Simulation summary

RPBE//r2SCAN+rVV10 run on otherwise H-covered 4H-SiC(000-1) with bilayer steps, reaction Cl* + H* → HCl(g) (recombinative desorption) at an atom of a step's edge and a top atom bonded to it (Si-Cl and C-H), 2.62 nm² cell (remark: not checked against measurements) finished: E_rxn to fully separated products = 3.19 eV, ΔE_rxn (adsorbed products, before desorption) = 3.32 eV, E_des of the gaseous product = -0.13 eV
optB88-vdW//rev-vdW-DF2 run on dissociation of adsorbed C₂H₂ into 2 adsorbed CH on Ru(0001) (remark: not checked against measurements) finished: reaction energy with each species adsorbed separately = -0.45 eV
rev-vdW-DF2 run on step in which adsorbed MoO₂Cl₂ and adsorbed SiCl₃ react to give adsorbed MoO₂Cl and adsorbed SiCl₄ on Si-terminated Mo₃Si(110) (remark: this method puts whole depositions too far uphill) finished: reaction energy with each species adsorbed separately = 1.08 eV
rev-vdW-DF2 run on reaction of SiH₄* with Br* to form SiH₃* and HBr* on Si-terminated C49-TiSi₂(021) (cell with a < c < b) (remark: not checked against measurements) finished: reaction energy with each species adsorbed separately = 0.60 eV
r2SCAN+rVV10//rev-vdW-DF2 run on SiH₃I* dissociation to SiH₂I* + H* at the (111) surface of copper (remark: not checked against measurements) finished: reaction energy with each species adsorbed separately = -0.71 eV
rev-vdW-DF2//r2SCAN+rVV10 run on bare Si-Co-Si-terminated CoSi₂(111) surface, reaction HfCl4 → HfCl3* + Cl*, surface cell area 1.10 nm² (remark: not checked against measurements) finished: reaction energy before product desorption, relative to the separated reactants = -0.97 eV
RPBE//rev-vdW-DF2 run on reaction Ni(dmap)2* → Ni(CH3N(CH3)CH2C(CH3)O)(dmap)* + H* on Ni-terminated δ-Ni2Si(100) (axes b < a < c), dmap: 1-dimethylamino-2-propoxide (remark: this method puts whole depositions too far uphill) finished: reaction energy with each species adsorbed separately = -0.24 eV
r2SCAN+rVV10//rev-vdW-DF2 run on the reaction cyclo[CH2CH2CH2CH2CH2CH2]* → cyclo[CH2CH2CH2CH2CH2CH]* + H* on Mo(111) (remark: not checked against measurements) finished: reaction energy with each species adsorbed separately = -0.47 eV
r2SCAN+rVV10 run on amorphous Al2O3 with 7.2 OH per nm², reaction O-H* + MoCl5 → O-MoCl4* + HCl at a full inhibitor layer of ethanol (bound by EtOH + OH* → C2H5O* + H2O; 5.4 per nm²), 1.11 nm² cell (remark: not checked against measurements; one patch of a glass that a learned potential made; the slab has a lower form) finished: reaction energy from the separated reactants to the separated products = -0.26 eV
HSE06-D3(BJ)//r2SCAN+rVV10 run on Si₀.₅Ge₀.₅(100)(2×1) with one F per dimer atom, etch step (*Ge)2(*SiF)GeF + F(g) → (*Ge)(*SiF)GeF2 + *Ge• (F• breaking the Ge-Ge back bond), 1.22 nm² supercell (remark: not checked against measurements; its electronic state is in doubt; one random arrangement of the alloy) finished: ΔE from the separated reactants to the product = -2.83 eV
HSE06-D3(BJ)//r2SCAN+rVV10 run on OH-terminated amorphous HfO₂ (6.7 OH nm⁻²), reaction O-H* + Hf(OtBu)4 → O-Hf(OtBu)3* + tBuOH (Hf(OtBu)4 = tetrakis(tert-butoxo)hafnium) at a full inhibitor layer of aniline (bound by aniline + OH* → C6H6N* + H2O; 4.2 per nm²), less one molecule per cell,, surface cell area 1.19 nm² (remark: not checked against measurements; a surface atom is drawn up, over an unknown barrier; one patch of a glass that a learned potential made) finished: reaction energy before product desorption, relative to the separated reactants = 0.28 eV, reaction energy from the separated reactants to the separated products = 0.79 eV
rev-vdW-DF2 run on the reaction CH3N(CH)CHCH(O)N(CH3)CH3* → CH3N(C)CHCH(O)N(CH3)CH3* + H* on Co(0001) (remark: not checked against measurements) finished: reaction energy with each species adsorbed separately = -0.20 eV
rev-vdW-DF2 run on elementary step HCO* → CO* + H* on the Ru/Si-terminated (110) surface of RuSi in the CsCl structure type (remark: not checked against measurements) finished: reaction energy with each species adsorbed separately = -0.94 eV
RPBE//r2SCAN+rVV10 run on fluorinated wurtzite ZnO(0001), with 5.6 bridging F per nm², etch step *ZnF + HCl(g) → *ZnF-Cl + H (on 1 F) (HCl splitting its H-Cl bond), site with four O–Zn bonds (1.94, 2.01, 2.04, 2.05 Å) on one O in the starting structure, 1.08 nm² per cell (remark: not checked against measurements; the polar slab has an unscreened field) finished: reaction energy ΔEr (product relative to isolated reactants) = -0.53 eV
optB88-vdW//rev-vdW-DF2 run on surface reaction OH(ads) → H(ads) + O(ads) on Al-terminated Al₃Ta(110) (remark: not checked against measurements) finished: reaction energy with each species adsorbed separately = -0.13 eV
rev-vdW-DF2 on r2SCAN+rVV10 geometries run on Si₃₂C₁₆O₄₈H₃₂ supercell representing OSG (SiCOH) with one CH₂ bridge per three oxygen bridges, reaction Si-C + H2O → Si-OH + H-C of one molecule with one Si-C bond, scission of a representative 1.86 Å bond, with 2 O and 2 C around the attacked silicon and 2 H and 2 Si around the leaving carbon, whose other bonds lie 108°, 110° and 118° from it (remark: the same calculation in r2SCAN+rVV10 missed its lab check on reaction energies; the glass is a bond-switching model) finished: energy of reaction from the separated gas molecule and glass, negative when energetically favored = -0.27 eV